{"formula": "CdSnGeO2Br2", "sg": "Cm", "xc": "LDA", "remark": "doubtful: it includes the strain energy of another functional's geometry", "heat of formation [eV atom⁻¹]": -1.25}
{"formula": "PdPt5Sn2", "sg": "I4/mmm", "xc": "r²SCAN", "heat of formation [eV atom⁻¹]": -0.43}
{"formula": "LiZn3", "sg": "P63/mmc", "xc": "r²SCAN", "heat of formation [eV atom⁻¹]": -0.16}
{"formula": "Ir2Hg5", "sg": "C2/m", "xc": "PET-OMAD-S (machine-learned potential)", "heat of formation [eV atom⁻¹]": 0.26}
{"formula": "Ca2AgZn2", "sg": "Immm", "xc": "vdW-DF-cx", "heat of formation [eV atom⁻¹]": -0.28}
{"formula": "Cu3In2ScO6", "sg": "C2/m", "xc": "HSE", "remark": "doubtful: it includes the strain energy of another functional's geometry", "heat of formation [eV atom⁻¹]": -1.64}
{"formula": "Au2NiIn", "sg": "I-4m2", "xc": "r²SCAN", "heat of formation [eV atom⁻¹]": -0.07}
{"formula": "ordered Si0.75Ge0.25S2", "sg": "I-42m", "xc": "r²SCAN+D3(BJ)", "heat of formation [eV atom⁻¹]": -0.70}